Calculated properties

## rock-salt lithium hydride
HSE06@PBE results
calculated energy gap: 4.0 eV

## tetrachlorotitanium (TiCl4) (space group P2/c), in the unit cell of ZrCl4
DFT (LDA) results
calculated energy gap: 2.3 eV

## Sn2HfGeAs4 (space group Cm)
GW (G0W0 from PBE) results
calculated energy gap: 0.5 eV

## WMo3S5Se3 (space group Pm), +6.75% shear strain between [010] and [001]
PBE+D3(BJ) results
calculated energy gap: 0.7 eV